Simulation summary

KAlTe2 (I4/mcm), at 600 K by r2SCAN+rVV10 => intragranular κ_lat along the a axis (grain size 100 nm) 0.50 W/m-K, grain-interior phonon thermal conductivity parallel to b at 100 nm grain size 0.50 W/m-K, κL along c in a single 100 nm grain 1.8 W/m-K
Mn3TiS6 (R3), at 600 K by DFT-r2SCAN (remark: metallic, and in good metals electrons carry most of the heat; the lattice part leaves out scattering by electrons, so may be too high) => intragranular κ_lat along the a axis (grain size 100 nm) 1.4 W/m-K, grain-interior phonon thermal conductivity parallel to b at 100 nm grain size 1.4 W/m-K, κL along c in a single 100 nm grain 1.7 W/m-K
CaAl2As2 (R-3m), at 600 K by DFT-r2SCAN => intragranular κ_lat along the a axis (grain size 100 nm) 5.2 W/m-K, grain-interior phonon thermal conductivity parallel to b at 100 nm grain size 5.2 W/m-K, κL along c in a single 100 nm grain 4.0 W/m-K
BaLaAgSe2S (Cmcm), at 600 K by r2SCAN+rVV10 => intragranular κ_lat along the a axis (grain size 100 nm) 1.1 W/m-K, grain-interior phonon thermal conductivity parallel to b at 100 nm grain size 0.54 W/m-K, κL along c in a single 100 nm grain 0.83 W/m-K
SnGeO4 (Cmmm), at 300 K by DFT-r2SCAN => intragranular κ_lat along the a axis (grain size 100 nm) 18 W/m-K, grain-interior phonon thermal conductivity parallel to b at 100 nm grain size 14 W/m-K, κL along c in a single 100 nm grain 23 W/m-K
KTlO2 (R-3m), at 300 K by DFT-r2SCAN => intragranular κ_lat along the a axis (grain size 100 nm) 4.4 W/m-K, grain-interior phonon thermal conductivity parallel to b at 100 nm grain size 4.4 W/m-K, κL along c in a single 100 nm grain 2.0 W/m-K
Bi2NiO6 (Pnnm), at 600 K by r2SCAN+U => intragranular κ_lat along the a axis (grain size 100 nm) 2.9 W/m-K, grain-interior phonon thermal conductivity parallel to b at 100 nm grain size 6.0 W/m-K, κL along c in a single 100 nm grain 3.1 W/m-K
Rb2Zr(IO3)6 (R-3), at 300 K by DFT-r2SCAN => intragranular κ_lat along the a axis (grain size 100 nm) 0.98 W/m-K, grain-interior phonon thermal conductivity parallel to b at 100 nm grain size 0.98 W/m-K, κL along c in a single 100 nm grain 0.94 W/m-K
PbHfS3 (Pnma), at 300 K by r2SCAN+rVV10 => intragranular κ_lat along the a axis (grain size 100 nm) 0.54 W/m-K, grain-interior phonon thermal conductivity parallel to b at 100 nm grain size 2.4 W/m-K, κL along c in a single 100 nm grain 0.49 W/m-K
Li2BaMnV2O8 (P-3), at 600 K by r2SCAN+U => intragranular κ_lat along the a axis (grain size 100 nm) 1.6 W/m-K, grain-interior phonon thermal conductivity parallel to b at 100 nm grain size 1.6 W/m-K, κL along c in a single 100 nm grain 1.4 W/m-K
Bi2CoSnO6 (P2_1/c), at 300 K by r2SCAN+U => intragranular κ_lat along the a axis (grain size 100 nm) 1.2 W/m-K, grain-interior phonon thermal conductivity parallel to b at 100 nm grain size 1.2 W/m-K, κL along c in a single 100 nm grain 1.4 W/m-K
CmHBr2 (P6_3/mmc), at 300 K by r2SCAN+rVV10 => intragranular κ_lat along the a axis (grain size 100 nm) 7.3 W/m-K, grain-interior phonon thermal conductivity parallel to b at 100 nm grain size 7.3 W/m-K, κL along c in a single 100 nm grain 0.58 W/m-K